Calculated properties

Calculations on FrYSe2 (R-3m) with MS0 yield a volume of 33.6 Å³ per atom.
Calculations on Cd4SbAsBr2 (I-4) with PET-OMat-S (machine-learned potential) yield a volume of 34.9 Å³ per atom.